DFT results

transition-state theory on ωB97M-V//PBE0-D3(BJ) predicts that the gas-phase reaction BiPh3 + H2O → BiPh2(OH) + C6H6 (remark: not checked against measurements; the barrier from the reactants' complex may be much higher) has a log10 of the pseudo-first-order rate coefficient (s⁻¹) at 200 °C under 100 Pa of the co-reactant of -13.0, a log10 of the pseudo-first-order rate coefficient (s⁻¹) at 300 °C under 100 Pa of the co-reactant of -10.3 and a log10 of the pseudo-first-order rate coefficient (s⁻¹) at 400 °C under 100 Pa of the co-reactant of -8.4. transition-state theory on CCSD(T)//PBE0-D3(BJ) predicts that the gas-phase reaction BiPh3 + NH3 → BiPh2(NH2) + C6H6 (remark: not checked against measurements; the barrier from the reactants' complex may be much higher) has a log10 of the pseudo-first-order rate coefficient (s⁻¹) at 200 °C under 100 Pa of the co-reactant of -15.9, a log10 of the pseudo-first-order rate coefficient (s⁻¹) at 300 °C under 100 Pa of the co-reactant of -12.7 and a log10 of the pseudo-first-order rate coefficient (s⁻¹) at 400 °C under 100 Pa of the co-reactant of -10.4.